{"formula": "ordered W₀.₅Mo₀.₅Al", "sg": "P4mm", "xc": "HSE", "near-Fermi-level density of states (DOS, window half-width ≈ 0.4 eV) [states/eV per atom]": 0.366}
{"formula": "tungsten diarsenide", "sg": "C2/m", "case": "chlorine at the arsenic position (Cl_As) (8-fold site), 1 in 24", "xc": "HSE", "near-Fermi-level density of states (DOS, window half-width ≈ 0.4 eV) [states/eV per atom]": 0.285}
{"formula": "C15 ScIr₂", "sg": "Fd3̄m", "case": "neutral iridium-site vacancy (V_Ir), 24-atom cell", "xc": "GGA-PBEsol", "near-Fermi-level density of states (DOS, window half-width ≈ 0.4 eV) [states/eV per atom]": 0.798}
{"formula": "PtCoO2", "sg": "R-3m", "case": "Pb substituting for Co, 1 in 7", "xc": "r²SCAN", "near-Fermi-level density of states (DOS, window half-width ≈ 0.4 eV) [states/eV per atom]": 0.325}
{"formula": "MgIrPtZn", "sg": "F4̄3m", "case": "silver at the platinum position (Ag_Pt), 1 in 8", "xc": "HSE", "near-Fermi-level density of states (DOS, window half-width ≈ 0.4 eV) [states/eV per atom]": 0.222}
{"formula": "MgPd₃P", "sg": "P1̄", "xc": "HSE", "near-Fermi-level density of states (DOS, window half-width ≈ 0.4 eV) [states/eV per atom]": 0.309}
{"formula": "TiMo₃S₆Te₂", "sg": "P1", "case": "neutral molybdenum-site vacancy (V_Mo) (site 3 of 3), 24-atom cell", "xc": "r2SCAN+D3(BJ)", "remark": "doubtful: the cell, or its vacuum, may be too small for this result", "near-Fermi-level density of states (DOS, window half-width ≈ 0.4 eV) [states/eV per atom]": 0.519}
{"formula": "BaMg₄Ge₂Si", "sg": "P4/mmm", "case": "neutral germanium interstitial (Geᵢ), 32-atom cell", "xc": "r²SCAN", "near-Fermi-level density of states (DOS, window half-width ≈ 0.4 eV) [states/eV per atom]": 0.202}